DFT results

With rev-vdW-DF2, we obtain for the band of the symmetric Hf-N stretch of NH2 bonded to Hf (one mode per cell) at the reacting site after the step N-Hf(NH2)(NEtMe)2* + NH3 → N-Hf(NH2)2(NEtMe)* + HNEtMe (earlier: Hf(NEtMe)4 binds at N-H and loses NEtMe as HNEtMe, then NH3 replaces the grafted group's NEtMe with NH2, releasing HNEtMe) on (0001)-oriented β-Si3N4 with 6.0 NH2 and 6.0 NH surface species per nm² (simulation cell of 1.5 nm²) (remark: the product may have lower forms) an avg. bond length (stretching bonds) of 2.058 Å.